Computed values

Compound & Symmetry & Case & Method & Remark & Surface energy [J/m²] \\
\hline
Au$_{4}$Ag$_{3}$Al & P4/mmm, no. 123 & (110)-oriented surface, 10.5 Å film & PET-OMat-S (machine-learned potential) & - & 0.79 \\
AuAg$_{5}$ & P$\bar{6}$2m, no. 189 & (10$\bar{1}$0)-oriented surface, 4.3 Å film & PET-OMat-S (machine-learned potential) & - & 0.84 \\
Ni4CuSn & C2/m & (110) surface, 13.0 Å film & vdW-DF & doubtful: it includes the strain energy of another functional's geometry & 1.87 \\
Cd$_{4}$Se$_{3}$Te & R3m, no. 160 & (11$\bar{2}$0)-oriented surface, 6.6 Å film & DFT (PBEsol) & - & 0.33 \\
Au6CuAl2 & Fmmm & (001) surface, 18.6 Å film & r²SCAN+SOC & doubtful: it includes the strain energy of another functional's geometry & 1.11 \\
InGaTe & P3m1 & (11-20) surface, 6.2 Å film & TM & doubtful: it includes the strain energy of another functional's geometry & 0.36 \\
CuSnSbSe$_{3}$ & P2$_{1}$/m, no. 11 & (010)-oriented surface, 8.0 Å film & DFT (PBEsol) & - & 0.30 \\
Hf2CBi & P63/mmc & (11-20) surface, 5.1 Å film & hybrid DFT (HSE06) & doubtful: it includes the strain energy of another functional's geometry & 1.75 \\
PdNi$_{2}$Al$_{3}$ & P4/mmm, no. 123 & (110)-oriented surface, 8.2 Å film & HISS & doubtful: it includes the strain energy of another functional's geometry & 1.68 \\
YSc3Ni4 & R-3m & (10-10) surface, 5.1 Å film & PET-OMat-S (machine-learned potential) & - & 1.25 \\
Hg$_{2}$ZnTe$_{3}$ & Cc, no. 9 & (010)-oriented surface, 13.5 Å film & DFT (PBEsol) & - & 0.24 \\
Ca$_{2}$YAu$_{2}$AgIn$_{3}$ & Amm2, no. 38 & (010)-oriented surface, 6.8 Å film & AM05 & doubtful: it includes the strain energy of another functional's geometry & 1.08 \\
Ta$_{5}$Mn$_{4}$Fe & P4/mmm, no. 123 & (101)-oriented surface, 8.9 Å film & DFT (PBEsol) & doubtful & 3.49 \\
W$_{3}$RuIr$_{2}$ & P4/mmm, no. 123 & (101)-oriented surface, 5.4 Å film & hybrid DFT (HSE06) & doubtful: it includes the strain energy of another functional's geometry & 3.26 \\
Co2GaGe2 & P-3m1 & (0001) surface, 4.7 Å film & DFT (LDA) & - & 1.24 \\
RuPt$_{2}$ & I4/mmm, no. 139 & (001)-oriented surface, 11.7 Å film & DFT (PBEsol) & - & 1.96 \\
K2NiF4-type Sr$_{2}$RuO$_{4}$ & - & (100)-oriented surface, 9.6 Å film & HISS+SOC & doubtful: it includes the strain energy of another functional's geometry & 1.18 \\
SrCa$_{2}$Te$_{3}$ & Immm, no. 71 & (010)-oriented surface, 12.8 Å film & hybrid DFT (HSE06) & - & 0.29 \\
Ba$_{2}$CdP$_{2}$ & Cmc2$_{1}$, no. 36 & (100)-oriented surface, 4.4 Å film & optPBE-vdW & doubtful: it includes the strain energy of another functional's geometry & 0.66 \\
Pb$_{5}$SnS$_{6}$ & P2/m, no. 10 & (110)-oriented surface, 10.8 Å film & DFT (r2SCAN) & - & 0.36 \\
LuPtSn & P$\bar{6}$2m, no. 189 & (10$\bar{1}$0)-oriented surface, 6.4 Å film & DFT (r2SCAN) & - & 1.42 \\
Cu$_{2}$CdGeSeTe$_{3}$ & Cm, no. 8 & (010)-oriented surface, 4.3 Å film & PET-OMat-S (machine-learned potential) & - & 0.32 \\
SnSi$_{6}$C & Cm, no. 8 & (010)-oriented surface, 3.6 Å film & rev-vdW-DF2 & doubtful: it includes the strain energy of another functional's geometry & 0.97 \\
Hf$_{3}$Te & I$\bar{4}$, no. 82 & (100)-oriented surface, 11.1 Å film & hybrid DFT (HSE06) & doubtful: it includes the strain energy of another functional's geometry & 1.70 \\